First-principles data

Within PBEsol, with the gap widened to HSE06's, Be5 Cd1 Se6 (P31m) (carriers: holes) is found to have an electronic permittivity with the gap widened to HSE06's of 5.7 and a static permittivity with the gap widened to HSE06's of 7.9.
Al1 Cu1 Se1 Te1 (I212121) (carriers: electrons) was studied in PBEsol, with the gap widened to HSE06's, where its electronic permittivity with the gap widened to HSE06's equals 7.5 and its static permittivity with the gap widened to HSE06's equals 9.3.
gallium monoxide (Pbca) (carriers: electrons) was studied in PBEsol, with the gap widened to HSE06's, where its electronic permittivity with the gap widened to HSE06's equals 4.1 and its static permittivity with the gap widened to HSE06's equals 8.7.
NaCl-type gallium nitride was studied in PBEsol, with the gap widened to HSE06's, where its electronic permittivity with the gap widened to HSE06's equals 7.1 and its static permittivity with the gap widened to HSE06's equals 54.1.
Within PBEsol, with the gap widened to HSE06's, Ag2 Cd1 S3 Si1 Te1 (Cm) is found to have an electronic permittivity with the gap widened to HSE06's of 6.6 and a static permittivity with the gap widened to HSE06's of 10.1.
Bi1 O3 Tb1 (R-3) (carriers: electrons) was studied in PBEsol, with the gap widened to HSE06's (remark: 4f levels left out), where its electronic permittivity with the gap widened to HSE06's equals 4.6 and its static permittivity with the gap widened to HSE06's equals 23.7.
3R-silver indium oxide was studied in PBEsol, with the gap widened to HSE06's, where its electronic permittivity with the gap widened to HSE06's equals 4.9 and its static permittivity with the gap widened to HSE06's equals 8.4.
Within PBEsol, with the gap widened to HSE06's, SrZnOTe (P3m1) (carriers: holes) is found to have an electronic permittivity with the gap widened to HSE06's of 5.7 and a static permittivity with the gap widened to HSE06's of 13.4.
Hg1 Mg1 O2 (R-3m) (carriers: electrons) was studied in PBEsol, with the gap widened to HSE06's, where its electronic permittivity with the gap widened to HSE06's equals 4.5 and its static permittivity with the gap widened to HSE06's equals 8.0.
Within PBEsol, with the gap widened to HSE06's, C1 Hf2 O2 (P-3m1) (carriers: both) is found to have an electronic permittivity with the gap widened to HSE06's of 8.7 and a static permittivity with the gap widened to HSE06's of 44.1.
α-gallium oxide (carriers: electrons) was studied in PBEsol, with the gap widened to HSE06's, where its electronic permittivity with the gap widened to HSE06's equals 3.9 and its static permittivity with the gap widened to HSE06's equals 14.5.
Bi1 O3 Tm1 (R-3) (carriers: electrons) was studied in PBEsol, with the gap widened to HSE06's (remark: 4f levels left out), where its electronic permittivity with the gap widened to HSE06's equals 4.7 and its static permittivity with the gap widened to HSE06's equals 24.4.